DFT results

Task: estimate the r²SCAN+rVV10 result for a C atom (bonded to 3 H and C; 2.1 Å above the adsorbate-free surface's top heavy atom) of intact adsorbed iPrOH on surface-hydroxylated anatase TiO2(001) (4.7 OH_t/nm²) (coverage 0.78 per nm²) (remark: the real surface's full reconstruction is left out).
Answer: interatomic distance between bonded C and H atoms 1.09 Å and C-C bond distance 1.51 Å

Q: What does PBEsol give for a SrHfO3-based perovskite alloy with 1 Nb on the Hf sublattice and 1 N on the O sublattice per 8 formula units (lowest arrangement found, stress-free, space group P1, pseudocubic axes a ≤ b ≤ c) (remark: the same calculation in PBEsol on the r2SCAN+rVV10 structure missed its lab check)?
A: The aa component of the electronic dielectric tensor is 4.61, the optical dielectric constant along the b axis is 4.63 and the cc component of the high-frequency dielectric tensor ε_∞ is 4.78.

Task: estimate the HSE06 result for C on Si's site next to interstitial N in diamond cubic Si in Fd-3m (in its lowest form at each charge).
Answer: change in defect formation energy at -1.5% volumetric strain under hydrostatic deformation, charge state +1, Fermi level at the VBM -174 meV, change in defect formation energy at +1.5% volumetric strain under hydrostatic deformation, charge state +1, Fermi level at the VBM 168 meV, change in defect formation energy at -2% biaxial strain in the (001) plane, most favorable orientation, charge state +1, Fermi level at the VBM -591 meV, change in defect formation energy at +2% biaxial strain in the (001) plane, most favorable orientation, charge state +1, Fermi level at the VBM 248 meV, change in defect formation energy at -1% strain under uniaxial stress along [110] for charge state +1, most favorable orientation, Fermi level at the VBM -153 meV and change in defect formation energy at +1% strain under uniaxial stress along [110] for charge state +1, most favorable orientation, Fermi level at the VBM 47 meV

Task: estimate the r²SCAN-D4/SMD//B3LYP-D4 result for HF-mediated Ge–O bond scission in the GeO2 model cluster Ge(OH)2F-OGe(OH)3 in water (3 further explicit waters, etchant at 1 mol/L, associative path) (remark: this method missed its lab check; the change with temperature is unreliable).
Answer: log10 of the pseudo-first-order Eyring rate constant per bond in s⁻¹ at 80 °C and 1 mol/L etchant 9.7